With r2SCAN + Landauer transport, we obtain for interstitial O impurity at an asymmetric Σ27 grain boundary in fcc Cu, (1 -4 1)/(-11 -4 5), misorientation 35.4° (site ranked 65 of 91 from the most stable by a learned potential, 1.23 solute atoms per nm²) (remark: this method missed its lab check on pure metals' clean boundaries) an added area-specific resistance vs. the undoped boundary of 0.143 fΩ m², a resistance–area product (RA) of 0.310 fΩ m², a ⟨R⟩, average electron reflection probability of 25.9 % and a Landauer conductance per unit area of 0.8375 ×10¹⁵ S/m².

Calculations on Ag substituting for Al at the Σ5 (310)[001] symmetric tilt grain boundary in CsCl-type RuAl (1.18 solute atoms per nm²) with PBEsol + Landauer transport (remark: the same calculation in r2SCAN missed its lab check on pure metals' clean boundaries; may not be converged) yield an added area-specific resistance vs. the undoped boundary of 0.060 fΩ m², a resistance–area product (RA) of 2.30 fΩ m², a ⟨R⟩, average electron reflection probability of 75.1 % and a Landauer conductance per unit area of 0.3264 ×10¹⁵ S/m².

Calculations on Ti at a (10-11)[1-210] STGB in hcp Ru (substituting for Ru, 7.6 solute atoms per nm²) with r2SCAN + Landauer transport (remark: this method missed its lab check on pure metals' clean boundaries; may not be converged) yield an added area-specific resistance vs. the undoped boundary of 0.463 fΩ m², a resistance–area product (RA) of 0.748 fΩ m², a ⟨R⟩, average electron reflection probability of 54.9 % and a Landauer conductance per unit area of 0.7337 ×10¹⁵ S/m².

With r2SCAN + Landauer transport, we obtain for N at the Σ3 (111) symmetric tilt boundary about [1-10] in bcc Mo (interstitial, 2.91 solute atoms per nm²) (remark: this method missed its lab check on pure metals' clean boundaries) an added area-specific resistance vs. the undoped boundary of 0.016 fΩ m², a resistance–area product (RA) of 0.800 fΩ m², a ⟨R⟩, average electron reflection probability of 49.2 % and a Landauer conductance per unit area of 0.6149 ×10¹⁵ S/m².

Calculations on N segregated to the Σ11 (113)[1-10] symmetric tilt GB in face-centred cubic Rh (interstitial, 1.19 solute atoms per nm²) with PBEsol + Landauer transport (remark: the same calculation in r2SCAN missed its lab check on pure metals' clean boundaries; may not be converged) yield an added area-specific resistance vs. the undoped boundary of 0.040 fΩ m², a resistance–area product (RA) of 0.241 fΩ m², a ⟨R⟩, average electron reflection probability of 36.1 % and a Landauer conductance per unit area of 1.499 ×10¹⁵ S/m².

Calculations on P substituting for Al at the Σ3 (112)[1-10] symmetric tilt grain boundary in CsCl-type NiAl (4.98 solute atoms per nm²) with r2SCAN + Landauer transport (remark: this method missed its lab check on pure metals' clean boundaries; may not be converged) yield an added area-specific resistance vs. the undoped boundary of 0.283 fΩ m², a resistance–area product (RA) of 0.574 fΩ m², a ⟨R⟩, average electron reflection probability of 37.5 % and a Landauer conductance per unit area of 0.6540 ×10¹⁵ S/m².

With LAK + Landauer transport, we obtain for B segregated to the Σ11 (113)[1-10] symmetric tilt GB in face-centred cubic Ir (interstitial, 8.16 solute atoms per nm²) (remark: the same calculation in r2SCAN missed its lab check on pure metals' clean boundaries; may not be converged) an added area-specific resistance vs. the undoped boundary of 0.152 fΩ m², a resistance–area product (RA) of 0.451 fΩ m², a ⟨R⟩, average electron reflection probability of 47.5 % and a Landauer conductance per unit area of 1.053 ×10¹⁵ S/m².

With LAK + Landauer transport, we obtain for Ti substituting for Sc at the Σ5 (210)[001] symmetric tilt grain boundary in L12 Al3Sc (0.89 solute atoms per nm²) (remark: the same calculation in r2SCAN missed its lab check on pure metals' clean boundaries; may not be converged) an added area-specific resistance vs. the undoped boundary of 0.010 fΩ m², a resistance–area product (RA) of 1.57 fΩ m², a ⟨R⟩, average electron reflection probability of 47.4 % and a Landauer conductance per unit area of 0.3020 ×10¹⁵ S/m².